Formula, System, Theory, Remark, r(F_ads–Hf_surf) [Å], H-to-acceptor distance in the hydrogen bond received from oxygen [Å], z − z(top heavy atom of the adsorbate-free surface) [Å]
hydroxylated (-111) surface of monoclinic HfO2 with 2.3 terminal and 2.3 bridging OH groups per nm², "F atom (bonded to Hf of the surface; accepting an H bond from O; one of 2 alike) of reacted F2 (split into 2 × F (on Hf)), θ = 0.76 nm⁻²", r²SCAN+rVV10, other products may be lower, 1.99, 1.71, 0.3